Relaxed structures from a DFT study of interstitial H at the P core of the Lomer edge dislocation in GaP (F-43m)

They can include metastable forms and reference structures, such as a clean host or a free molecule. Learned potentials proposed many of the starting structures, and made any amorphous part.

The defect in the dipole's cell (Ga280HP280, net moment 1 μB), relaxed in r2SCAN:
561
Lattice="19.1433 -19.3605 -1.9294 19.1434 19.3605 1.9258 0 0 15.4207" pbc="T T T"
Ga 19.207 -17.289 0.008
P 21.212 -15.91 0.001
P 17.461 -15.782 0.036
Ga 19.668 -11.754 0.002
Ga 23.495 -11.805 -0.001
Ga 15.907 -11.67 0.001
Ga 12.144 -11.509 -0.003
P 25.491 -10.462 -0.002
P 21.601 -10.379 -0.001
P 10.204 -10.258 -0.002
P 14.075 -10.262 -0.002
P 17.819 -10.336 -0.001
Ga 8.291 -6.416 -0.001
Ga 12.114 -6.415 -0.002
Ga 15.866 -6.312 -0.001
Ga 19.585 -6.223 -0.002
Ga 23.442 -6.211 -0.002
Ga 27.363 -6.143 -0.003
Ga 31.298 -6.136 -0.003
P 10.202 -5.162 -0.001
P 6.455 -5.025 -0.001
P 13.95 -5.026 -0.001
P 17.651 -4.842 -0.002
P 21.461 -4.83 -0.002
P 25.344 -4.776 -0.003
P 33.326 -4.78 -0.003
P 29.32 -4.676 -0.003
Ga 9.001 -1.194 -0.001
Ga 11.42 -1.195 -0.001
Ga 5.348 -0.794 0
Ga 15.085 -0.793 -0.002
Ga 31.576 -0.822 -0.003
Ga 1.529 -0.711 0
Ga 18.937 -0.716 -0.002
Ga 22.815 -0.671 -0.002
Ga 35.999 -0.68 -0.003
Ga 26.761 -0.578 -0.003
P 18.791 -18.642 1.924
Ga 21.409 -14.546 1.931
P 23.414 -13.2 1.927
P 19.575 -13.106 1.941
P 15.832 -12.998 1.927
Ga 10.204 -8.966 1.926
Ga 14.063 -8.968 1.926
Ga 17.819 -8.997 1.927
Ga 21.598 -8.993 1.927
Ga 25.478 -9.033 1.926
P 8.269 -7.707 1.927
P 12.137 -7.706 1.926
P 15.942 -7.627 1.926
P 19.685 -7.591 1.926
P 23.528 -7.612 1.926
P 27.406 -7.577 1.927
Ga 10.203 -3.883 1.927
Ga 6.574 -3.718 1.927
Ga 13.834 -3.718 1.927
Ga 17.458 -3.484 1.925
Ga 21.275 -3.455 1.925
Ga 25.207 -3.378 1.925
Ga 33.441 -3.383 1.921
P 8.447 -2.429 1.926
P 11.96 -2.432 1.928
P 4.916 -2.129 1.926
P 15.491 -2.13 1.926
P 19.277 -2.066 1.925
P 23.132 -2.036 1.925
P 35.533 -2.019 1.915
P 27.131 -1.937 1.926
Ga 7.869 1.831 1.928
Ga 12.555 1.829 1.926
Ga 3.908 2.016 1.931
Ga 16.526 2.01 1.926
Ga 20.383 2.058 1.926
Ga 24.169 2.118 1.925
Ga 31.004 2.511 1.898
Ga 27.684 2.587 1.933
P 10.211 2.983 1.927
P 6.004 3.332 1.928
P 14.423 3.327 1.926
P 18.37 3.439 1.926
P 22.187 3.491 1.926
P 25.743 3.78 1.931
P 32.934 3.756 1.919
P 29.374 4.092 1.916
Ga 8.268 7.412 1.927
Ga 12.144 7.411 1.927
Ga 16.063 7.552 1.926
Ga 19.898 7.588 1.926
Ga 23.645 7.691 1.926
Ga 27.412 7.847 1.924
P 10.205 8.877 1.927
P 14.063 8.9 1.926
P 17.961 8.971 1.926
P 21.733 9.025 1.926
P 25.48 9.095 1.925
Ga 23.682 13.049 1.925
Ga 19.958 13.142 1.926
Ga 16.099 13.151 1.926
P 18.078 14.537 1.926
P 21.895 14.52 1.926
Ga 17.627 -14.455 1.962
Ga 29.285 -3.287 1.963
P 31.432 -2.029 1.982
Ga 34.655 2.257 2.019
Ga 35.867 -0.662 3.846
Ga 31.882 -0.59 3.842
P 34.051 0.801 3.833
Ga 33.032 5.087 3.847
Ga 29.357 5.35 3.841
P 27.423 6.559 3.848
P 20.27 17.3 3.849
Ga 19.169 -17.298 3.854
P 17.369 -15.86 3.854
P 21.185 -15.919 3.853
Ga 19.668 -11.751 3.866
Ga 23.493 -11.806 3.855
Ga 15.901 -11.669 3.853
Ga 12.141 -11.508 3.855
P 25.49 -10.462 3.854
P 21.601 -10.376 3.859
P 10.203 -10.257 3.854
P 14.071 -10.26 3.854
P 17.816 -10.337 3.855
Ga 8.291 -6.417 3.854
Ga 12.114 -6.415 3.854
Ga 15.866 -6.311 3.854
Ga 19.585 -6.222 3.854
Ga 23.443 -6.208 3.853
Ga 27.355 -6.157 3.867
Ga 31.31 -6.141 3.857
P 10.202 -5.162 3.854
P 6.456 -5.026 3.855
P 13.95 -5.026 3.854
P 17.651 -4.841 3.853
P 21.461 -4.829 3.853
P 25.346 -4.777 3.853
P 33.336 -4.778 3.854
P 29.315 -4.708 3.879
Ga 8.994 -1.192 3.854
Ga 11.415 -1.192 3.854
Ga 5.324 -0.793 3.854
Ga 15.086 -0.792 3.853
Ga 1.47 -0.713 3.853
Ga 18.94 -0.716 3.853
Ga 22.824 -0.672 3.852
Ga 26.771 -0.582 3.852
P 7.426 0.514 3.854
P 12.986 0.513 3.854
P 3.522 0.667 3.854
P 16.891 0.664 3.853
P 20.765 0.711 3.853
P 24.65 0.783 3.853
P 28.221 1.289 3.85
P 30.461 1.289 3.856
Ga 10.209 4.448 3.855
Ga 6.157 4.714 3.857
Ga 14.262 4.711 3.854
Ga 18.159 4.806 3.854
Ga 21.971 4.852 3.854
Ga 25.65 5.097 3.858
P 8.251 5.967 3.856
P 12.167 5.966 3.854
P 16.149 6.156 3.854
P 20.011 6.22 3.854
P 23.714 6.369 3.855
P 31.28 6.571 3.852
Ga 10.2 10.319 3.856
Ga 14.068 10.332 3.854
Ga 17.955 10.361 3.853
Ga 21.729 10.365 3.853
Ga 25.487 10.389 3.852
P 16.021 11.746 3.854
P 23.608 11.733 3.853
P 12.132 11.789 3.855
P 19.862 11.772 3.853
Ga 18.255 15.916 3.852
Ga 22.088 15.876 3.854
P 18.785 -18.646 5.781
Ga 21.395 -14.552 5.78
Ga 17.584 -14.503 5.781
P 23.404 -13.205 5.779
P 19.545 -13.134 5.78
P 15.833 -12.994 5.781
Ga 10.202 -8.966 5.782
Ga 14.062 -8.967 5.781
Ga 17.816 -8.996 5.781
Ga 21.601 -8.986 5.781
Ga 25.476 -9.037 5.785
P 8.269 -7.706 5.782
P 12.135 -7.705 5.782
P 15.941 -7.625 5.782
P 19.684 -7.591 5.781
P 23.531 -7.609 5.781
P 27.405 -7.585 5.789
Ga 10.203 -3.882 5.782
Ga 6.574 -3.718 5.782
Ga 13.833 -3.717 5.782
Ga 17.46 -3.484 5.781
Ga 21.279 -3.454 5.78
Ga 25.216 -3.377 5.779
Ga 33.475 -3.376 5.778
Ga 29.335 -3.24 5.78
P 8.447 -2.429 5.782
P 11.959 -2.43 5.782
P 4.915 -2.13 5.782
P 15.492 -2.13 5.781
P 19.279 -2.066 5.781
P 23.139 -2.035 5.78
P 35.552 -2.029 5.775
P 27.145 -1.933 5.78
P 31.543 -1.937 5.779
Ga 7.858 1.829 5.782
Ga 12.554 1.829 5.782
Ga 3.886 2.012 5.783
Ga 16.526 2.01 5.781
Ga 20.385 2.057 5.781
Ga 24.17 2.116 5.781
Ga 34.526 2.12 5.776
Ga 27.697 2.571 5.78
Ga 30.999 2.57 5.782
P 10.206 2.981 5.782
P 5.989 3.328 5.782
P 14.423 3.327 5.781
P 18.371 3.438 5.781
P 22.189 3.49 5.781
P 25.754 3.768 5.781
P 32.941 3.77 5.779
P 29.349 4.115 5.778
Ga 8.267 7.411 5.784
Ga 12.145 7.411 5.782
Ga 16.063 7.552 5.781
Ga 19.898 7.588 5.781
Ga 23.644 7.692 5.782
Ga 27.413 7.846 5.776
P 10.205 8.876 5.783
P 14.063 8.9 5.782
P 17.961 8.971 5.781
P 21.732 9.026 5.781
P 25.481 9.094 5.779
Ga 23.683 13.048 5.781
Ga 19.959 13.142 5.779
Ga 16.102 13.15 5.781
P 18.081 14.537 5.779
P 21.897 14.518 5.781
Ga 19.169 -17.298 7.708
P 17.369 -15.86 7.708
P 21.185 -15.919 7.708
Ga 19.668 -11.752 7.695
Ga 23.49 -11.81 7.705
Ga 15.901 -11.67 7.71
Ga 12.141 -11.508 7.708
P 25.486 -10.47 7.706
P 21.601 -10.378 7.702
P 10.203 -10.257 7.709
P 14.071 -10.26 7.708
P 17.816 -10.337 7.708
Ga 8.291 -6.416 7.71
Ga 12.114 -6.415 7.709
Ga 15.866 -6.31 7.709
Ga 19.587 -6.222 7.708
Ga 23.446 -6.208 7.708
Ga 27.369 -6.137 7.708
Ga 31.319 -6.133 7.707
P 10.203 -5.161 7.71
P 6.456 -5.026 7.71
P 13.95 -5.025 7.709
P 17.652 -4.841 7.709
P 21.464 -4.829 7.708
P 25.351 -4.773 7.708
P 33.342 -4.773 7.707
P 29.343 -4.668 7.708
Ga 8.993 -1.191 7.709
Ga 11.415 -1.191 7.709
Ga 5.322 -0.792 7.71
Ga 15.086 -0.792 7.709
Ga 1.466 -0.713 7.71
Ga 18.941 -0.716 7.709
Ga 22.826 -0.673 7.708
Ga 35.867 -0.669 7.707
Ga 26.777 -0.58 7.708
Ga 31.915 -0.582 7.707
P 7.423 0.513 7.71
P 12.986 0.513 7.709
P 3.517 0.665 7.71
P 16.891 0.664 7.708
P 20.766 0.711 7.708
P 24.652 0.782 7.708
P 34.043 0.788 7.707
P 28.226 1.289 7.708
P 30.467 1.288 7.708
Ga 10.206 4.446 7.709
Ga 6.15 4.711 7.709
Ga 14.262 4.71 7.709
Ga 18.159 4.805 7.708
Ga 21.971 4.851 7.708
Ga 25.655 5.09 7.708
Ga 33.041 5.092 7.707
Ga 29.348 5.362 7.707
P 8.246 5.964 7.709
P 12.166 5.965 7.709
P 16.15 6.156 7.709
P 20.012 6.22 7.708
P 23.718 6.365 7.708
P 27.415 6.567 7.708
P 31.28 6.569 7.707
Ga 10.203 10.317 7.712
Ga 14.072 10.33 7.71
Ga 17.956 10.361 7.709
Ga 21.728 10.367 7.708
Ga 25.489 10.386 7.708
P 16.023 11.746 7.709
P 23.61 11.731 7.708
P 12.137 11.786 7.713
P 19.862 11.773 7.708
Ga 18.268 15.912 7.708
Ga 22.09 15.877 7.708
P 20.271 17.297 7.707
P 18.791 -18.642 9.638
Ga 17.627 -14.455 9.599
Ga 21.408 -14.548 9.631
P 23.413 -13.202 9.634
P 19.575 -13.107 9.62
P 15.832 -12.998 9.636
Ga 10.204 -8.967 9.637
Ga 14.063 -8.968 9.637
Ga 17.82 -8.997 9.635
Ga 21.597 -8.993 9.633
Ga 25.475 -9.038 9.63
P 8.269 -7.707 9.637
P 12.137 -7.706 9.637
P 15.943 -7.627 9.636
P 19.685 -7.591 9.635
P 23.528 -7.613 9.634
P 27.404 -7.586 9.625
Ga 10.203 -3.882 9.637
Ga 6.574 -3.717 9.637
Ga 13.833 -3.717 9.637
Ga 17.46 -3.484 9.636
Ga 21.279 -3.454 9.636
Ga 25.216 -3.377 9.636
Ga 33.475 -3.376 9.636
Ga 29.335 -3.24 9.635
P 8.447 -2.429 9.637
P 11.959 -2.43 9.637
P 4.915 -2.13 9.638
P 15.492 -2.13 9.636
P 19.279 -2.066 9.636
P 23.138 -2.035 9.636
P 35.551 -2.029 9.639
P 27.145 -1.933 9.636
P 31.543 -1.937 9.635
Ga 7.858 1.829 9.637
Ga 12.554 1.829 9.636
Ga 3.885 2.012 9.637
Ga 16.526 2.01 9.636
Ga 20.385 2.057 9.636
Ga 24.17 2.116 9.636
Ga 34.526 2.12 9.638
Ga 27.697 2.571 9.635
Ga 30.999 2.57 9.633
P 10.206 2.981 9.637
P 5.989 3.328 9.637
P 14.423 3.327 9.637
P 18.371 3.438 9.636
P 22.189 3.491 9.636
P 25.754 3.768 9.635
P 32.941 3.769 9.636
P 29.349 4.115 9.637
Ga 8.267 7.408 9.636
Ga 12.146 7.409 9.636
Ga 16.064 7.551 9.636
Ga 19.899 7.588 9.636
Ga 23.644 7.692 9.633
Ga 27.413 7.845 9.639
P 10.206 8.872 9.636
P 14.065 8.897 9.636
P 17.962 8.971 9.636
P 21.732 9.026 9.635
P 25.481 9.093 9.637
Ga 23.684 13.048 9.635
Ga 19.96 13.142 9.636
Ga 16.105 13.151 9.637
P 18.084 14.537 9.636
P 21.897 14.519 9.636
P 17.461 -15.782 11.525
Ga 27.355 -6.157 11.548
P 29.314 -4.708 11.536
Ga 19.207 -17.289 11.554
P 21.212 -15.911 11.561
Ga 19.667 -11.755 11.559
Ga 23.495 -11.806 11.561
Ga 15.907 -11.67 11.561
Ga 12.144 -11.509 11.566
P 25.491 -10.462 11.561
P 21.601 -10.379 11.561
P 10.205 -10.258 11.565
P 14.075 -10.262 11.564
P 17.819 -10.337 11.563
Ga 8.291 -6.416 11.565
Ga 12.115 -6.416 11.564
Ga 15.867 -6.312 11.563
Ga 19.586 -6.223 11.563
Ga 23.442 -6.211 11.562
Ga 31.31 -6.141 11.558
P 10.203 -5.162 11.564
P 6.456 -5.026 11.564
P 13.951 -5.026 11.564
P 17.651 -4.842 11.563
P 21.461 -4.83 11.563
P 25.345 -4.778 11.561
P 33.335 -4.778 11.561
Ga 8.994 -1.192 11.564
Ga 11.415 -1.191 11.565
Ga 5.324 -0.792 11.566
Ga 15.086 -0.792 11.564
Ga 1.47 -0.713 11.568
Ga 18.94 -0.716 11.564
Ga 22.823 -0.672 11.564
Ga 35.867 -0.662 11.568
Ga 26.771 -0.582 11.564
Ga 31.882 -0.59 11.572
P 7.426 0.514 11.565
P 12.986 0.513 11.564
P 3.522 0.667 11.566
P 16.891 0.664 11.564
P 20.765 0.711 11.564
P 24.65 0.783 11.564
P 34.05 0.801 11.581
P 28.221 1.289 11.565
P 30.461 1.289 11.559
Ga 10.209 4.447 11.563
Ga 6.157 4.713 11.563
Ga 14.263 4.71 11.564
Ga 18.159 4.805 11.564
Ga 21.971 4.852 11.563
Ga 25.65 5.097 11.558
Ga 33.032 5.087 11.568
Ga 29.357 5.35 11.574
P 8.251 5.966 11.564
P 12.167 5.965 11.564
P 16.15 6.156 11.564
P 20.011 6.22 11.564
P 23.714 6.369 11.561
P 27.423 6.559 11.567
P 31.28 6.571 11.563
Ga 10.202 10.317 11.562
Ga 14.072 10.329 11.563
Ga 17.957 10.361 11.564
Ga 21.729 10.365 11.563
Ga 25.487 10.389 11.564
P 16.023 11.746 11.564
P 23.608 11.733 11.563
P 12.137 11.786 11.561
P 19.862 11.772 11.564
Ga 18.268 15.912 11.565
Ga 22.09 15.877 11.564
P 20.271 17.297 11.565
P 31.432 -2.03 13.433
Ga 34.655 2.257 13.395
P 18.872 -18.633 13.491
Ga 17.617 -14.465 13.491
Ga 21.412 -14.546 13.491
P 23.416 -13.199 13.491
P 19.571 -13.114 13.491
P 15.837 -12.994 13.492
Ga 10.203 -8.966 13.492
Ga 14.065 -8.969 13.492
Ga 17.82 -8.997 13.491
Ga 21.598 -8.993 13.49
Ga 25.478 -9.033 13.49
P 8.269 -7.706 13.492
P 12.137 -7.706 13.492
P 15.943 -7.627 13.491
P 19.686 -7.592 13.491
P 23.528 -7.613 13.49
P 27.406 -7.577 13.488
Ga 10.203 -3.883 13.492
Ga 6.574 -3.718 13.492
Ga 13.834 -3.719 13.491
Ga 17.458 -3.485 13.491
Ga 21.275 -3.455 13.491
Ga 25.207 -3.379 13.49
Ga 33.441 -3.383 13.494
Ga 29.285 -3.287 13.452
P 8.447 -2.429 13.492
P 11.96 -2.432 13.491
P 4.916 -2.129 13.494
P 15.491 -2.13 13.491
P 19.277 -2.066 13.491
P 23.132 -2.036 13.491
P 35.533 -2.019 13.499
P 27.131 -1.938 13.489
Ga 7.869 1.83 13.491
Ga 12.555 1.829 13.492
Ga 3.908 2.016 13.49
Ga 16.526 2.01 13.491
Ga 20.383 2.058 13.491
Ga 24.169 2.118 13.491
Ga 31.004 2.51 13.517
Ga 27.684 2.587 13.482
P 10.211 2.982 13.492
P 6.004 3.332 13.491
P 14.423 3.327 13.492
P 18.37 3.439 13.491
P 22.187 3.491 13.491
P 25.744 3.78 13.484
P 32.934 3.756 13.495
P 29.374 4.092 13.499
Ga 8.268 7.411 13.491
Ga 12.145 7.411 13.492
Ga 16.063 7.552 13.492
Ga 19.898 7.588 13.491
Ga 23.645 7.691 13.49
Ga 27.412 7.847 13.492
P 10.206 8.876 13.491
P 14.064 8.9 13.492
P 17.961 8.971 13.492
P 21.733 9.025 13.491
P 25.48 9.095 13.491
Ga 23.683 13.049 13.491
Ga 19.959 13.142 13.493
Ga 16.102 13.15 13.492
P 18.081 14.537 13.493
P 21.897 14.519 13.491
H 33.22 0.418 15.417
P 7.44 0.516 15.42
P 12.986 0.513 15.419
P 3.558 0.672 15.421
P 16.889 0.664 15.419
P 20.76 0.712 15.419
P 24.639 0.782 15.419
P 34.541 1.098 15.417
P 30.402 1.196 15.418
P 28.157 1.319 15.418
Ga 10.21 4.448 15.42
Ga 6.159 4.714 15.42
Ga 14.263 4.711 15.419
Ga 18.159 4.806 15.419
Ga 21.971 4.852 15.419
Ga 25.653 5.094 15.418
Ga 33.046 5.087 15.418
Ga 29.354 5.353 15.418
P 8.252 5.968 15.42
P 12.167 5.966 15.42
P 16.15 6.156 15.419
P 20.011 6.22 15.419
P 23.716 6.367 15.418
P 27.421 6.561 15.418
P 31.284 6.566 15.418
Ga 10.2 10.319 15.419
Ga 14.068 10.332 15.42
Ga 17.955 10.361 15.42
Ga 21.729 10.365 15.419
Ga 25.487 10.389 15.418
P 16.021 11.746 15.42
P 23.608 11.733 15.418
P 12.132 11.789 15.419
P 19.862 11.772 15.42
Ga 18.255 15.915 15.421
Ga 22.088 15.877 15.418
P 20.27 17.3 15.423
